Simulation summary

formula; system; theory; remark; result
a-TiO₂ slab with 4.1 surface OH per nm²; "reaction O-H* + Ru(tmm)(CO)3 → O-Ru(CO)3(tmm·H)* (Ru(tmm)(CO)3 = tricarbonyl(trimethylenemethane)ruthenium) at a full inhibitor layer of trimethoxy(propyl)silane (bound by Si(nPr)(OMe)3 + H* → SiC5H13O2* + CH4O; 2.0 per nm²), 1.46 nm² cell"; rev-vdW-DF2//r2SCAN+rVV10; "not checked against measurements; one patch of a glass that a learned potential made"; "transition-state energy relative to the separated reactants 1.48 eV; activation energy from the adsorbed state 2.06 eV; inhibitor-induced shift in transition-state energy (inhibited minus uninhibited surface, each at its best site) 1.12 eV; final-state energy with products adsorbed, relative to reactants at infinite separation -0.02 eV"
a-Al₂O₃ slab with 7.2 surface OH per nm²; "reaction O-H* + MoO2Cl2 → O-MoO2Cl* + HCl at a full inhibitor layer of 1-octanethiol (bound by OctSH + OH* → C8H17S* + H2O; 4.5 per nm²), less one molecule per cell,, 1.11 nm² cell"; r2SCAN+rVV10; "not checked against measurements; one patch of a glass that a learned potential made; the slab has a lower form"; "transition-state energy relative to the separated reactants -0.13 eV; activation energy from the adsorbed state 0.84 eV; overall reaction energy, separated reactants to separated products 0.16 eV"
clean TiN(100) surface; "reaction [C4H10N]* + MoO2Cl2 → Cl* + [C4H10N]MoO2Cl* at a full inhibitor layer of butylamine (bound by BuNH2 → C4H10N* + ½ H2; 5.6 per nm²), 1.78 nm² cell"; optB88-vdW//r2SCAN+rVV10; "not checked against measurements; from a constrained structure, not a true saddle; the top may be a constrained point on the way into the layer"; transition-state energy relative to the separated reactants -0.24 eV
bare Cu(100); "reaction HfCl4 → HfCl3* + Cl* at a full inhibitor layer of (dimethylamino)trimethylsilane (bound by SiMe3(NMe2) → SiC5H14N* + ½ H2; 2.0 per nm²), less one molecule per cell,, 1.01 nm² cell"; optB88-vdW//r2SCAN+rVV10; not checked against measurements; "transition-state energy relative to the separated reactants -1.19 eV; activation energy from the adsorbed state 0.28 eV; inhibitor-induced shift in transition-state energy (inhibited minus uninhibited surface, each at its best site) -0.35 eV; final-state energy with products adsorbed, relative to reactants at infinite separation -1.22 eV"